DFT results

Within HSE06 on r2SCAN geometries, an O atom (bonded to 1 In, 1 Ga and 1 Zn; 3.47 Å from the defect) at an O vacancy (charge 0; the missing O was bonded to 2 In and 2 Zn; nearest metals In at 2.1 Å, Zn at 2.1 Å, Zn at 2.6 Å, In at 3.2 Å and In at 3.5 Å) in amorphous indium gallium zinc oxide with an atomic ratio of In:Ga:Zn = 4:2:3 (remark: such values missed their lab check; a learned potential made the glass; it may ionize in a larger cell; includes a lasting rearrangement of the glass) is found to have a quadrupole coupling C_Q of ¹⁷O of 5.01 MHz.
An O atom (bonded to 2 In and 1 Ga; 3.02 Å from the defect) at interstitial H (charge -1; as a hydroxyl; nearest metals Ga at 2.4 Å, Ga at 2.4 Å, Zn at 2.6 Å, Zn at 3.1 Å and Zn at 3.1 Å) in InGaZnO4 in the amorphous phase was studied in HSE06 on r2SCAN geometries (remark: such values missed their lab check; a learned potential made the glass; metals trap two of the electrons, and in HSE06 such forms are almost never as stable as charge +1; includes a lasting rearrangement of the glass), where its quadrupole coupling C_Q of ¹⁷O equals 5.57 MHz.
CH3NHCH2 adsorbed on the W (110) facet was studied in RPBE//rev-vdW-DF2 (remark: the same calculation in rev-vdW-DF2 missed its lab check), where its formation energy (against CH4(g), NH3(g) and H2(g)) equals 1.73 eV.
The reaction O-H* + HfCp2Me2 → O-Hf(C5H5)Me2* + CpH (HfCp2Me2 = bis(cyclopentadienyl)dimethylhafnium) on amorphous HfO2 with 6.7 OH per nm² (1.19 nm² cell) was studied in ωB97M-V//r2SCAN+rVV10 (remark: not checked against measurements; one patch of a glass that a learned potential made), where its reaction energy (from the separated reactants to the adsorbed products) equals -1.06 eV, its reaction energy (from the separated reactants to the separated products) equals -0.54 eV and its desorption energy of the gaseous product equals 0.53 eV.
Within r2SCAN, the N_C–F_i complex in 4H-silicon carbide (P6_3mc) (4H polytype, charge 0, on the C site with 4 Si at 1.89 Å, atom: F with 3 Si at 1.80 to 1.98 Å, 1 N at 2.21 Å and 4 C at 2.26 to 2.29 Å, part of the defect) is found to have a Bader charge of F (ground state) of -0.98 e.
Within transition-state theory with Eckart tunneling on ωB97M-V//ωB97X-D3(BJ), gas-phase silyl group transfer between MoF5 and SiH4 producing Mo(SiH3)F4 and HF (remark: not checked against measurements) is found to have a log10 of the reaction probability per collision (100 °C, high-pressure limit) of -23.9, a log10 of the reaction probability per collision (200 °C, high-pressure limit) of -19.8, a log10 of the reaction probability per collision (300 °C, high-pressure limit) of -17.0 and a log10 of the reaction probability per collision (400 °C, high-pressure limit) of -15.0.
A Ti_i center in diamond cubic silicon (charge +1, spin 3/2, about Td symmetry, nucleus: Ti with 10 Si at 2.47 to 2.77 Å, part of the defect and with the most spin) was studied in DD-PBE0 on HSE06 geometries (remark: transition-metal guests' couplings missed their lab check; much of the isotropic part may be the PAW potential's error; the orbital term is left out, and may be large), where its isotropic ⁴⁷Ti hyperfine coupling a equals 10.8 MHz.
A Ga_Sn center in rutile stannic oxide (P4_2/mnm) (charge +1, spin 1, about C2v symmetry, nucleus: O with 1 Ga at 1.98 Å and 2 Sn at 2.09 Å, 2.8 Å from the atom with the most spin, mean of 2 alike) was studied in r2SCAN on HSE06 geometries (remark: in a test radical the isotropic part was over 25% off the all-electron value), where its isotropic ¹⁷O hyperfine coupling a equals -4.89 MHz and its axial ¹⁷O hyperfine coupling b (A∥ = a + 2b) equals -4.91 MHz.
bare β-Mo2N(001) was studied in PBEsol on r2SCAN+rVV10 geometries, where its work function equals 3.9 eV.
Within r2SCAN + Boltzmann transport with a constant relaxation time, LiRhAl2 (Fm-3m) (r2SCAN structure) (remark: this method missed its lab check on Hall coefficients for a constant mean free path) is found to have an ordinary weak-field Hall coefficient at 295 K (negative if electron-like) of 0.715 ×10⁻¹⁰ m³/C.
the gas-phase ion-pair formation e⁻ + CHCl2Br → CHClBr⁺ + Cl⁻ + e⁻ was studied in CCSD(T)//ωB97X-D3(BJ) (remark: not checked against measurements), where its thermochemical threshold energy at 0 K equals 7.79 eV.
Within ωB97M-V//ωB97X-D3(BJ), the gas-phase dissociation Mo(OMe)4⁻ → Mo(OMe)3 + OCH3⁻ (remark: not checked against measurements; a ground state's spin is unsure) is found to have a dissociation energy at 0 K of 2.56 eV.